Si(111) with hydrogen termination, reaction GeH2(g) + H* → GeH3* (insertion in a surface bond) at a surface Si atom, 1.15 nm² cell by r²SCAN+rVV10 (remark: not checked against measurements; a lower path may exist) -> barrier height ΔE‡ referenced to the adsorbed reactant state 0.09 eV, energy of the activated complex with the isolated reactants taken as zero -0.85 eV, activation energy of the backward reaction 1.45 eV
adatom-bearing Pt(111), reaction PtCl2(NH3)* + NH3(g) → PtCl2(NH3)2* at the added Pt atom (originally bonded to 3 Pt), 1.67 nm² cell by RPBE//r²SCAN+rVV10 (remark: not checked against measurements; a state may be metastable; its electronic state is in doubt; r2SCAN+rVV10's magnetism here may be an artefact) -> ligand uptake energy (negative = exothermic) -0.19 eV
single Cu-for-Co substitution 0.2 Å under the mixed Al–Co termination of CoAl(110) by BEEF-vdW on rescaled rev-vdW-DF2 geometries (remark: the same calculation in rev-vdW-DF2 missed its lab check on pure metals) -> Cu-on-Co substitutional formation energy E_form with chemical potentials from the elemental solids (Co ferromagnetic) -0.06 eV, energy change on moving the impurity to this site from an equivalent site 4.1 Å below the surface -1.09 eV
clean Mo(110), N atom (bonded to 2 N, and to Mo of the surface) of intact adsorbed benzotriazole, coverage 0.89 per nm² by RPBE ΔSCF on r²SCAN+rVV10 geometries (remark: not checked against measurements) -> core-level N 1s binding-energy shift (relative to N bonded to 2 N in gaseous benzotriazole, after adding the adsorbate-free surface's work function) -2.45 eV
gas-phase reaction SiHMe3 + H2O → SiMe3(OH) + H2 by transition-state theory on CCSD(T)//PBE0-D3(BJ) (remark: not checked against measurements; the barrier from the reactants' complex may be much higher) -> log10 of the pseudo-first-order rate coefficient (s⁻¹) at 200 °C under 100 Pa of the co-reactant -15.4, log10 of the pseudo-first-order rate coefficient (s⁻¹) at 300 °C under 100 Pa of the co-reactant -12.2, log10 of the pseudo-first-order rate coefficient (s⁻¹) at 400 °C under 100 Pa of the co-reactant -10.0
methylated amorphous SiO2 (a model of SiOCH), with 2.8 Si-CH3 and 1.4 OH per nm², reaction O-H* + CoCp2 → O-Co(C5H5)* + CpH (CoCp2 = bis(cyclopentadienyl)cobalt), 1.45 nm² cell by HSE06-D3(BJ)//r²SCAN+rVV10 (remark: not checked against measurements; its electronic state is in doubt; one patch of a glass that a learned potential made; the slab may have a lower form) -> ΔE_rxn (separated reactants → separated products) 0.22 eV, by-product desorption energy 0.57 eV
[FeCl3(H2O)3] in aqueous solution, distorted octahedral, sextet by B3LYP-D4/C-PCM with no outer waters -> d(O–H) of the most positively charged hydrogen 0.972 Å, ZPE correction 201.9 kJ/mol, coordination number of Fe 6
amorphous Al2O3 with 7.2 OH per nm², reaction O-[C3H9Si]* + MoO2Cl2 → O-MoO2Cl* + [C3H9Si]Cl at a full inhibitor layer of (diethylamino)trimethylsilane (bound by SiMe3(NEt2) + H* → SiC3H9* + C4H11N; 2.7 per nm²), less one molecule per cell,, 1.11 nm² cell, gas at 10 Pa by transition-state theory on r²SCAN+rVV10 (remark: not checked against measurements; one patch of a glass that a learned potential made; the slab has a lower form; with estimated vibrations) -> log10 A (s⁻¹), reaction from the adsorbed state, 400 °C 12.2, log10 of the surface reaction rate constant relative to the adsorbed state, k in s⁻¹, T = 400 °C 0.8
beta-trisilicon tetranitride [P63/m], Fe_i, charge 0, spin 1, about S6 symmetry, nucleus: Si with 4 N at 1.73 to 1.74 Å, 3.46 Å from the atom with the most spin, mean of 6 alike by HSE -> spin density integrated over the atom's Voronoi cell -0.004 electrons, s contribution to the site's PAW-sphere spin magnetisation -0.001 electrons
monoclinic (P21/c) HfO2 with Pr on 12.5% of the cation sites and compensating vacancies on 3.12% of the O sites, stress-free, one quasi-random Hf28Pr4O62 cell by GGA-PBEsol (remark: not checked against measurements) -> shortest cell edge in the pseudocubic setting 5.169 Å, intermediate edge length of the pseudocubic cell 5.223 Å, longest edge of the pseudocubic cell 5.319 Å
intermediate complex in the gas-phase insertion reaction of RhCl3 with SiH2 forming Rh(SiH2Cl)Cl2, singlet, with both the old and the new bonds by ωB97X-D3(BJ) -> Rh–Cl distance (bond broken in the reaction) 2.55 Å, Rh-Cl MBO (bond broken on reaction) 0.38, distance between the Rh and Si atoms that become bonded in the reaction 2.19 Å, MBO of the Rh–Si bond that forms in the reaction 1.09, distance between the Si and Cl atoms that become bonded in the reaction 2.11 Å, MBO of the Si–Cl bond that forms in the reaction 0.94
bixbyite diindium trioxide [Ia-3], As_In, S6-symmetric In site, charge +2, no free-carrier scattering, 1e20 defects/cm³ by HSE06 (partly with r²SCAN force constants) + T-matrix and Boltzmann transport (remark: the same calculation in r2SCAN missed its lab check on dopants that give free carriers; the defect's scattering is probably a little low) -> mean inverse phonon lifetime at 0.5 THz from defect-induced force-constant changes alone 0.011 ns⁻¹, mean inverse phonon lifetime at 1 THz from defect-induced force-constant changes alone 0.17 ns⁻¹, mean inverse phonon lifetime at 1.5 THz from defect-induced force-constant changes alone 0.94 ns⁻¹, mean inverse phonon lifetime at 2 THz from defect-induced force-constant changes alone 3.3 ns⁻¹, mean inverse phonon lifetime at 3 THz from defect-induced force-constant changes alone 37 ns⁻¹, mean inverse phonon lifetime at 4 THz from defect-induced force-constant changes alone 86 ns⁻¹
clean GaN(0001) surface with gallium adatoms in a (2×2) arrangement, neutral Si atom on Ga's site, 1.05 nm² cell by r²SCAN+rVV10 (remark: the polar slab has an unscreened field) -> mean length of the Si atom's bonds to the host (in an adatom's place) 2.46 Å, mean length of the Si atom's bonds to the host (in the top atomic layer (a site that bears an adatom)) 1.96 Å, mean length of the Si atom's bonds to the host (in the top atomic layer (a threefold site)) 1.79 Å, average silicon–host bond length (silicon in the third atomic layer) 1.77 Å, mean length of the Si atom's bonds to the host (in the fifth atomic layer) 1.77 Å
bare Ru(0001), (cyclopentadienyl)tris(dimethylamido)hafnium adsorbed on a full inhibitor layer of pyridine (bound by pyridine → pyridine*; 2.5 per nm²), 1.57 nm² cell by r²SCAN+rVV10 -> smallest adsorbate–inhibitor H–H separation 2.11 Å, height of the precursor's Hf relative to the undisturbed layer's topmost non-H atom 3.9 Å, net charge of the adsorbed molecule by Bader charge analysis 0.02 e
SiH3SiH2(ads) on CoSi2(111) (Si-term., 3.6 CO/nm² preadsorbed), 1.12 nm² cell by rev-vdW-DF2 -> net Bader charge of the adsorbate 0.08 e, change in surface work function after adsorption -0.14 eV, ω_max of the adsorbate (harmonic) 2164 cm^-1
isolated neutral He–Sn atom pair, lowest electronic state found, relative to the separate atoms by scalar-relativistic MP2 (remark: not checked against measurements) -> interaction potential at an internuclear distance of 2.4 Å 0.095 eV, interaction potential at an internuclear distance of 2.6 Å 0.033 eV
Si0.5Ge0.5(100), with OH on each dimer's Si and H on its Ge, on alternate sides of the row, after replacing 2.4 OH per nm² by Cl, 1.23 nm² cell by r²SCAN+rVV10 (remark: one random arrangement of the alloy) -> avg. Bader partial charge prior to modification, surface Si binding 1 added Cl 1.08 e, final-state mean Bader charge of surface silicon bonded to 1 added Cl 0.84 e, initial average length of the back bonds to germanium and silicon left intact by the modification, for surface silicon that binds 1 of the introduced chlorine atoms 2.405 Å, post-modification mean length of intact back-bonds to Ge and Si at surface Si sites with 1 added Cl 2.401 Å
ion-pair production in the gas phase (e + AlFCl → AlCl⁺ + F⁻ + e) by r²SCAN-D4//ωB97X-D3(BJ) (remark: not checked against measurements) -> reaction threshold energy from thermochemistry at 0 K 10.59 eV
RhP3 [Im-3], r2SCAN structure by r²SCAN + Boltzmann transport with a constant mean free path (remark: this method missed its lab check; its Fermi surface is small, so slight doping could change this greatly; the mean Hall coefficient's sign depends on the scattering that is assumed; the bands' parts of the mean Hall coefficient nearly cancel, so unequal scattering could change even its sign) -> ordinary low-field Hall coefficient R_H at 295 K (negative for electrons) -78.3 ×10⁻¹⁰ m³/C
the reaction Al(C2H5)Cl2* → AlCl2* + C2H5* on Al/Ir-terminated IrAl(110) by optB88-vdW//rev-vdW-DF2 (remark: this method puts whole depositions too far uphill) -> reaction energy with each species adsorbed separately -0.20 eV
monoclinic hafnium(IV) oxide [P21/c], Rh_Hf, net spin 1 μB at charge -4 and 0 μB at charge -5 by DD-r²SCAN (remark: one charge is never the lowest (negative U)) -> ΔQ (-4/-5) 4.64 amu^½ Å, maximum atomic displacement between charge states -4 and -5 0.38 Å
the gas-phase dissociation Ir(MeCp)(C4H6) → Ir(MeCp) + 1,3-C4H6, ligand: butadiene by PBE0-D3(BJ)//ωB97X-D3(BJ) (remark: not checked against measurements) -> bond dissociation energy D_0 4.84 eV
the aqueous cleavage of the Si-Si bond of SiH(GeH3)2-SiH3 (a cluster model of SiGe) by HF, 3 further explicit waters, etchant at 1 mol/L, direct path with no adduct by ωB97M-V/SMD//B3LYP-D4 (remark: this method missed its lab check) -> overall free-energy barrier ΔG‡ (25 °C, largest climb from the reactants or any earlier minimum) 119.0 kJ/mol, log10 of the reaction rate per bond in 1/s from the Eyring equation at 25 °C with 1 M etchant -8.1, log10 of the bimolecular Eyring rate constant per bond (L mol⁻¹ s⁻¹, 25 °C, dilute limit) -8.1
the gas-phase dissociative electron attachment e⁻ + MoF5Cl → MoF5 + Cl⁻ by B2GP-PLYP-D3(BJ)//ωB97X-D3(BJ) (remark: not checked against measurements) -> reaction threshold energy from thermochemistry at 0 K -1.35 eV
4H-carborundum, B_C-F_i associate, 4H polytype, charge +1, spin 1/2, on the quasi-cubic site of C, about Cs symmetry, nucleus: C with 4 Si at 1.87 to 1.92 Å, 3.15 Å from the atom with the most spin, mean of 2 alike by HSE -> ¹³C Fermi contact term a 3.00 MHz, dipolar ¹³C hyperfine coupling constant T (A∥ = a_iso + 2T) 3.72 MHz, spin density integrated over the atom's Voronoi cell 0.030 electrons, s contribution to the site's PAW-sphere spin magnetisation 0.001 electrons, p contribution to the site's PAW-sphere spin magnetisation 0.018 electrons
reaction AlH3(N(CH3)3)* → AlH2(N(CH3)3)* + H* on Al/Ni-terminated NiAl(110) precovered with 22.4 Ni per nm², 0.94 nm² cell by rev-vdW-DF2 (remark: this method missed its lab check on clean surfaces' barriers) -> transition-state level on the energy profile, with the gas-phase reactant as zero -3.09 eV, transition-state destabilization relative to the clean surface, both energies referenced to the gas (positive = less stable) -1.24 eV
reaction [ZrCl5(H2O)]⁻ + Cl⁻ ⇌ [ZrCl6]²⁻ + H2O in aqueous solution by DLPNO-CCSD(T)/CBS//B3LYP-D4 plus ωB97M-V/SMD solvation with no outer waters (remark: the same calculation in ωB97M-V/SMD missed its lab check; the method's mean absolute error on like measurements is 9.5 log units) -> log10 of the stability constant at 25 °C 5.5
gas-phase dissociative ionization e⁻ + GeMe3(vinyl) → GeMe2(vinyl) + CH3⁺ + 2 e⁻ by B2GP-PLYP-D3(BJ)//ωB97X-D3(BJ) (remark: not checked against measurements) -> reaction threshold energy from thermochemistry at 0 K 13.12 eV
clean C54-TiSi2(001), reaction Hf(OiPr)4 → C12H27HfO4* + H* (by C-H scission; Hf(OiPr)4 = tetraisopropoxohafnium), 1.57 nm² cell by RPBE//r²SCAN+rVV10 (remark: not checked against measurements; the slab has a lower form) -> ΔE_r for forming the adsorbed products from the non-interacting reactants 0.37 eV
Si(CH3)2(OH)* on W(110) by r²SCAN+rVV10//rev-vdW-DF2 (remark: the same calculation in rev-vdW-DF2 missed its lab check) -> formation energy (gas-phase reference states: CH4, SiH4, H2O, H2) -2.28 eV
the gas-phase dissociative electron attachment e⁻ + ZrMeCl2 → ZrMeCl + Cl⁻ by ωB97M-V//ωB97X-D3(BJ) (remark: not checked against measurements; a ground state's spin is unsure) -> reaction threshold energy from thermochemistry at 0 K 1.82 eV
zinc-blende gallium monoarsenide [F-43m], Mn_i by DD-RSH-CAM -> d_NN(Mn–As) at q = +2 2.53 Å, d_NN(Mn–As) at q = +1 2.46 Å